DFT results

| compound | symmetry | method | imaginary part of the interband dielectric function at 0.5 eV | imaginary part of the interband dielectric function at 0.75 eV | imaginary part of the interband dielectric function at 1 eV | imaginary part of the interband dielectric function at 1.25 eV | imaginary part of the interband dielectric function at 1.5 eV | imaginary part of the interband dielectric function at 2 eV |
|---|---|---|---|---|---|---|---|---|
| Sr2ZnGe3 | Fmmm | r2SCAN meta-GGA | 22 | 19 | 18 | 11 | 10 | 9.4 |